{"formula": "HfO8SiTi2", "sg": "P2, No. 3", "case": "neutral vacant Ti site (site 2 of 2), 24-atom supercell", "xc": "HSE06 hybrid DFT", "remark": "doubtful", "calculated largest eigenvalue gap in the neighborhood of the Fermi level [eV]": 1.721}
{"formula": "WCl3Br", "sg": "C2/m", "case": "I substituting for Cl (2-fold site), 4.17% I", "xc": "rVV10", "calculated largest eigenvalue gap in the neighborhood of the Fermi level [eV]": 0.954, "calculated electronic gap between occupied and empty levels [eV]": 0.000}
{"formula": "CdSeTe7Zn7", "sg": "P1, No. 1", "case": "S on the Te site (site 2 of 7), 1 out of 14", "xc": "HSE06 hybrid DFT", "calculated largest eigenvalue gap in the neighborhood of the Fermi level [eV]": 1.890, "calculated electronic gap between occupied and empty levels [eV]": 1.890}
{"formula": "O4Sc2Sr", "sg": "Fd-3m, No. 227", "xc": "HSE06 hybrid DFT", "calculated largest eigenvalue gap in the neighborhood of the Fermi level [eV]": 5.312, "calculated electronic gap between occupied and empty levels [eV]": 5.312}
{"formula": "S5SeZn6", "sg": "Pm, No. 6", "case": "neutral vacant S site (site 4 of 5), 24-atom supercell", "xc": "HISS", "calculated largest eigenvalue gap in the neighborhood of the Fermi level [eV]": 2.279, "calculated electronic gap between occupied and empty levels [eV]": 2.279}
{"formula": "HgSe2Zn", "sg": "I-42d, No. 122", "case": "In on the Hg site, 1 out of 10", "xc": "HSE06 hybrid DFT", "calculated largest eigenvalue gap in the neighborhood of the Fermi level [eV]": 0.892, "calculated electronic gap between occupied and empty levels [eV]": 0.000}
{"formula": "AuK2Na3O4", "sg": "C2/m, No. 12", "xc": "GW (G0W0@r2SCAN)", "calculated largest eigenvalue gap in the neighborhood of the Fermi level [eV]": 3.351, "calculated electronic gap between occupied and empty levels [eV]": 3.351}
{"formula": "wurtz-stannite CdGeLi2O4", "case": "Bi on the Ge site, 1 out of 4", "xc": "DFT (PBEsol)", "calculated largest eigenvalue gap in the neighborhood of the Fermi level [eV]": 1.101, "calculated electronic gap between occupied and empty levels [eV]": 0.000}
{"formula": "Hf3N2O3", "sg": "Cmc21", "case": "P substituting for N (3-fold site), 1 in 8", "xc": "DFT-LDA", "calculated largest eigenvalue gap in the neighborhood of the Fermi level [eV]": 1.819, "calculated electronic gap between occupied and empty levels [eV]": 1.819}
{"formula": "Al4O7Sn", "sg": "Pmn2_1, No. 31", "xc": "HSE06 hybrid DFT", "calculated largest eigenvalue gap in the neighborhood of the Fermi level [eV]": 4.672, "calculated electronic gap between occupied and empty levels [eV]": 4.672}
{"formula": "HfPt4S4Se6", "sg": "C2/m, No. 12", "xc": "r2SCAN+D3(BJ)", "calculated largest eigenvalue gap in the neighborhood of the Fermi level [eV]": 0.449, "calculated electronic gap between occupied and empty levels [eV]": 0.449}
{"formula": "FeHO2", "sg": "P1, No. 1", "case": "Zn on the Fe site (site 2 of 2), 1 out of 16", "xc": "revPBE0", "remark": "doubtful: the run may have ended in a false, metastable or unconverged electronic or spin state", "calculated largest eigenvalue gap in the neighborhood of the Fermi level [eV]": 2.157, "calculated electronic gap between occupied and empty levels [eV]": 2.157, "net spin magnetisation per cell [Bohr magnetons]": 2}
{"formula": "beta-Ga2Se3", "sg": "Cc, No. 9", "case": "Ti on the Ga site (site 2 of 2), 1 out of 12", "xc": "CAM-B3LYP", "remark": "doubtful", "calculated largest eigenvalue gap in the neighborhood of the Fermi level [eV]": 4.763, "experiment": "undoped Ga2Se3 (β, Cc): band gap 1.98 eV (300 K, electrical)"}
{"formula": "CaI6Mn2", "sg": "P-31m, No. 162", "xc": "HSE06 hybrid DFT", "calculated largest eigenvalue gap in the neighborhood of the Fermi level [eV]": 3.671, "calculated electronic gap between occupied and empty levels [eV]": 3.671, "largest single-site spin moment (m_max) [Bohr magnetons]": 4.557}
{"formula": "CdMgS8Zn6", "sg": "P-42m, No. 111", "xc": "DD-r2SCANH", "calculated largest eigenvalue gap in the neighborhood of the Fermi level [eV]": 3.853, "calculated electronic gap between occupied and empty levels [eV]": 3.853}
{"formula": "Sc2Ga2GeO8", "sg": "C2/m", "case": "neutral Sc interstitial, 26-atom cell", "xc": "r2SCAN meta-GGA", "calculated largest eigenvalue gap in the neighborhood of the Fermi level [eV]": 1.547, "calculated electronic gap between occupied and empty levels [eV]": 0.422}